First-principles data

At the PBE level, SnCdTeSe (C2) (remark: without LO-TO splitting) shows a maximum zone-center phonon frequency (no LO-TO splitting) of 126 1/cm.
At the PBEsol level, ordered Sn0.5Si0.5O2 (P21/c, monoclinic) shows a shortest center-to-vertex distance in the Sn coordination polyhedron of 2.025 Å and a longest center-to-vertex distance in the Sn coordination polyhedron of 2.090 Å.
At the PBE level, bcc Ta shows an average DOS within approximately ±0.2 eV of the Fermi level of 1.347 states/eV per atom and an average electron speed at the Fermi level of 5.883 10⁵ m/s.
At the PET-OMat-S (machine-learned potential) level, ZrNb3Si2Ge2 (Pmm2) (at 12 GPa) (remark: doubtful: it relaxed to a cell whose proportions differ from the given one's by over 8%) shows a volume of 16.0 Å3/atom.